{"formula": "initially bare Si(100), with buckled dimers (p(2×2)), then modified (added H: 1.7 per nm²)", "case": "recoil ejection of H from the surface, kick along the outward normal to the H atom, which has 1 H-Si bond to the surface and is outermost, 1.18 nm² cell at 0 K, one trajectory after a recoil of 3.689 eV", "xc": "r²SCAN molecular dynamics", "force pulling the H back (at 2.14 fs) [eV/Å]": 2.90, "force pulling the H back (at 4.95 fs) [eV/Å]": 2.35, "force pulling the H back (at 9.16 fs) [eV/Å]": 0.80, "force pulling the H back (at 15.16 fs) [eV/Å]": 0.33}